First-principles data

We ran HSE06 hybrid DFT on a nitrogen vacancy adjacent to sulfur at the nitrogen position in α-GaN (charge +1, spin 1/2, about C1 symmetry, nucleus: S with 4 Ga at 2.26 to 2.34 Å, part of the defect, 3.61 Å from the atom with the most spin) (remark: the isotropic part lacks core polarization) and found that its isotropic ³³S hyperfine coupling a is -1.05 MHz and its axial ³³S hyperfine coupling b (A∥ = a + 2b) is -0.30 MHz.

We ran DD-PBE0 on HSE06 geometries on sulfur at the oxygen position adjacent to copper at the zinc position in wurtzite ZnO in P63mc (charge 0, spin 1/2, about Cs symmetry, nucleus: S with 1 Cu at 2.22 Å and 3 Zn at 2.25 to 2.26 Å, part of the defect, 2.22 Å from the atom with the most spin) (remark: the isotropic part lacks core polarization) and found that its isotropic ³³S hyperfine coupling a is 35.6 MHz and its axial ³³S hyperfine coupling b (A∥ = a + 2b) is 12.8 MHz.

We ran DD-PBE0 on HSE06 geometries on In on Ga's site next to S on O's site in β-Ga2O3 in C2/m (charge +1, spin 1/2, on the O site with 3 Ga at a mean 1.91 Å and the Ga site with 6 O at a mean 2.00 Å, about C1 symmetry, nucleus: S with 2 Ga at 2.23 to 2.34 Å, 1 O at 2.39 Å and 1 In at 2.53 Å, part of the defect and with the most spin) (remark: this charge is never the stable one; the isotropic part lacks core polarization) and found that its isotropic ³³S hyperfine coupling a is 108 MHz and its axial ³³S hyperfine coupling b (A∥ = a + 2b) is 48.2 MHz.

When sulfur at the nitrogen position adjacent to carbon at the nitrogen position in wurtzite AlN (charge +1, spin 1/2, about Cs symmetry, nucleus: S with 4 Al at 2.21 to 2.30 Å, part of the defect, 2.96 Å from the atom with the most spin) is calculated with DD-PBE0 on HSE06 geometries (remark: the isotropic part lacks core polarization), the isotropic ³³S hyperfine coupling a is 30.7 MHz and the axial ³³S hyperfine coupling b (A∥ = a + 2b) is 7.88 MHz.

We ran r2SCAN on HSE06 geometries on sulfur at the arsenic position adjacent to oxygen at the arsenic position in zinc-blende GaAs (charge +1, spin 1/2, about Cs symmetry, nucleus: S with 4 Ga at 2.44 to 2.50 Å, part of the defect, 2.5 Å from the atom with the most spin) (remark: this charge is never the stable one; the isotropic part lacks core polarization) and found that its isotropic ³³S hyperfine coupling a is 27.1 MHz and its axial ³³S hyperfine coupling b (A∥ = a + 2b) is 4.89 MHz.

When vanadium at the silicon position adjacent to sulfur at the carbon position in 4H-SiC (4H polytype, charge 0, spin 3/2, on the quasi-cubic site of C and the quasi-cubic site of Si, about Cs symmetry, nucleus: S with 3 Si at 2.17 Å and 1 V at 2.30 Å, part of the defect, 2.3 Å from the atom with the most spin) is calculated with DD-PBE0 on HSE06 geometries (remark: the isotropic part lacks core polarization), the isotropic ³³S hyperfine coupling a is -8.57 MHz and the axial ³³S hyperfine coupling b (A∥ = a + 2b) is -0.20 MHz.

We ran PBEsol on HSE06 geometries on sulfur at the oxygen position adjacent to fluorine at the oxygen position in α-quartz SiO2 (charge 0, spin 1/2, about C1 symmetry, nucleus: S with 2 Si at 2.07 to 2.11 Å, part of the defect, 2.11 Å from the atom with the most spin) (remark: this charge is never the stable one; the isotropic part lacks core polarization) and found that its isotropic ³³S hyperfine coupling a is 12.4 MHz and its axial ³³S hyperfine coupling b (A∥ = a + 2b) is 15.6 MHz.

When substitutional sulfur adjacent to substitutional boron in α-Ge (at the measured lattice, charge 0, spin 1/2, about Cs symmetry, nucleus: S with 1 B at 2.01 Å and 2 Ge at 2.46 Å, part of the defect, 2.96 Å from the atom with the most spin) is calculated with PBEsol on HSE06 geometries (remark: the isotropic part lacks core polarization), the isotropic ³³S hyperfine coupling a is 161 MHz and the axial ³³S hyperfine coupling b (A∥ = a + 2b) is 5.89 MHz.

When substitutional tin adjacent to substitutional sulfur in diamond cubic Si (charge +1, spin 1/2, about C3v symmetry, nucleus: S with 3 Si at 2.41 to 2.42 Å and 1 Sn at 2.65 Å, part of the defect, 2.41 Å from the atom with the most spin) is calculated with PBEsol on HSE06 geometries (remark: probably depends on the cell's size; the isotropic part lacks core polarization), the isotropic ³³S hyperfine coupling a is 241 MHz and the axial ³³S hyperfine coupling b (A∥ = a + 2b) is 0.48 MHz.

When sulfur at the oxygen position in monoclinic ZrO2 (charge +3, spin 1/2, on the O site with 3 Zr at a mean 2.09 Å, about C1 symmetry, nucleus: S with 1 O at 1.64 Å and 4 Zr at 2.52 to 3.09 Å, part of the defect and with the most spin) is calculated with PBEsol on HSE06 geometries (remark: this charge is never the stable one; the isotropic part lacks core polarization), the isotropic ³³S hyperfine coupling a is 86.9 MHz and the axial ³³S hyperfine coupling b (A∥ = a + 2b) is 51.4 MHz.